DFT results

* TiMo (Pm-3m): SevenNet-0 (machine-learned potential) shear modulus (Hill average) 35.09 GPa, Young's modulus (Hill average) 99.25 GPa, energy relative to the Cmmm structure -97.66 meV/atom, Poisson's ratio (Hill average) 0.414, longitudinal speed of sound in a polycrystal 5.631 km/s, transverse speed of sound in a polycrystal 2.156 km/s
* SrMnGe3O9 (P-6c2): PBE+U lattice constant a 6.724 Å, lattice constant c 10.20 Å